DFT results

thermal ALD of IrSi on Si-terminated IrSi(011) (axes b < a < c) from IrCl(CO)3, then SiH4, doses: 10 Pa for 2 s then 100 Pa for 10 s, with 5 s purges | a mean-field microkinetic model on r2SCAN+rVV10//rev-vdW-DF2 (worse than guessing on published processes) (remark: this model missed its lab check; growth from the precursor alone may be false; the model has no sink for the precursor's carbon, so any that stays limits growth; some by-products' volatility is assumed; unlimited, CVD-like growth from an endless supply of gas, off the film's composition; the amount may depend on the film's assumed reach) | net Ir GPC at 400 °C: 46 atoms/nm² | net Si GPC at 400 °C: 77 atoms/nm²
thermal ALD of Ir on Ir(111) from Ir(acac)3, then Si2H6, doses: 10 Pa for 2 s then 100 Pa for 10 s, with 5 s purges, acac: acetylacetonate | a mean-field microkinetic model on optB88-vdW//rev-vdW-DF2 (worse than guessing on published processes) (remark: this model missed its lab check; the model has no sink for the precursor's carbon, so any that stays limits growth; no growth of Ir, with solid SiC favoured; that may be false, as this functional puts deposition too far uphill) | net Ir GPC at 100 °C: 0.00 atoms/nm² | net Ir GPC at 200 °C: 0.00 atoms/nm² | net Ir GPC at 300 °C: 0.00 atoms/nm² | net Ir GPC at 400 °C: 0.00 atoms/nm²